Crystal & Space group & Case & observed & Method & Remark & Calculated band gap [eV] \\
\hline
Se8 Sn2 W1 Zr1 & C2/m & - & - & r²SCAN+D3(BJ)-ATM & - & 0.00 \\
Hf2PtSSe5 & P3m1 & at 4 GPa & - & r²SCAN+rVV10 & - & 0.00 \\
Hf2GaAl & Fm-3m & - & - & MS-B86bl & - & 0.00 \\
SrMgS2O8 & R-3 & - & - & PBE0+SOC & - & 8.97 \\
Ca1 Hf1 Ir2 Zr1 & I-4m2 & - & - & HSE12s & - & 0.00 \\
Ti1 V3 & P4/mmm & - & - & N12-SX & - & 0.00 \\
HP3-silicon disulfide & - & +1% uniaxial deformation along [100], cell otherwise fixed & - & MN12-SX & - & 4.19 \\
wurtzite CdSe & P63mc & +1.5% uniaxial strain along [11-20], other dimensions held & unstrained CdSe (P63mc): band gap 1.8 eV (0 K) & MS-B86bl & - & 0.86 \\
Mn1 O6 Sn1 Sr2 & I4/m & - & - & HSE06 hybrid DFT & - & 2.07 \\
MgCu2SnTe4 & I-42m & - & - & DFT-LDA & doubtful: the gap is so narrow that the bands may be crossed or inverted & 0.05 \\
Ni2 Pt3 Ru1 & P3m1 & using the RuCo$_{3}$Ni$_{2}$ cell parameters & - & LAK & - & 0.00 \\
TaMoSi4C6 & P3m1 & - & - & TM & - & 0.00 \\